With r2SCAN, we obtain for NaCuS2 (C2/m) a heat of formation of -0.61 eV/atom.
Calculations on Ba2MgH2O2 (I4/mmm) with HSE06 yield a heat of formation of -1.77 eV/atom.